DFT results

PBEsol predicts that AgCo$_2$Ni (Pmm2, no. 25) has a magnetic moment of 1.05 μB/atom.